Calculated properties

RPBE against the same mixture run on LuCu3(BO3)2 (space group R-3), compare: mixture finished: RPBE reaction energy for formation from the competing phases = 99 meV/atom
RPBE against the same mixture run on Th3C2As (space group P-3m1), compare: mixture finished: RPBE reaction energy for formation from the competing phases = 0.0 meV/atom
RPBE against the same mixture run on hexagonal Sr2Pd2GeP (space group P-6m2), compare: mixture finished: RPBE reaction energy for formation from the competing phases = 32 meV/atom
RPBE against the same mixture run on monoclinic Li3Cu2SbO6 (space group C2/m), compare: mixture finished: RPBE reaction energy for formation from the competing phases = 50 meV/atom
RPBE against the same mixture run on monoclinic LiCa2NpO6 (space group P21/c), compare: mixture finished: RPBE reaction energy for formation from the competing phases = 16 meV/atom
RPBE against the same mixture run on tetragonal Be2SiS4 (space group I-42m), compare: mixture finished: RPBE reaction energy for formation from the competing phases = 98 meV/atom
RPBE against the same mixture run on PdHgPb (space group F-43m), compare: mixture finished: RPBE reaction energy for formation from the competing phases = 33 meV/atom
RPBE against the same mixture run on tetragonal Mo5NiGe2 (space group I4/mcm), compare: mixture finished: RPBE reaction energy for formation from the competing phases = 78 meV/atom